First-principles data

Q: What does r2SCAN meta-GGA give for Be2SiON2 [I-4m2]?
A: The ΔEf is -1.90 eV atom⁻¹.

Q: What does r2SCAN meta-GGA give for antiperovskite Sr3SbN [Pm-3m, cubic]?
A: The ΔEf is -1.13 eV atom⁻¹.

Q: What does r2SCAN+U give for CaFe3Ti4O12 [Im-3, cubic]?
A: The ΔEf is -2.78 eV atom⁻¹.

Q: What does r2SCAN+rVV10 give for Sr2MgP2 [Cmc21, orthorhombic]?
A: The ΔEf is -1.24 eV atom⁻¹.

Q: What does DFT (PBEsol) give for MgSiN2 [R-3m]?
A: The ΔEf is -1.06 eV atom⁻¹.

Task: estimate the r2SCAN+rVV10 result for ZrSe2S [Pnma, orthorhombic].
Answer: ΔEf -1.33 eV atom⁻¹

Q: What does r2SCAN meta-GGA give for Y5N4 [P-3m1]?
A: The ΔEf is -1.73 eV atom⁻¹.

Q: What does r2SCAN meta-GGA give for Y3ScP4 [R-3m, rhombohedral]?
A: The ΔEf is -1.81 eV atom⁻¹.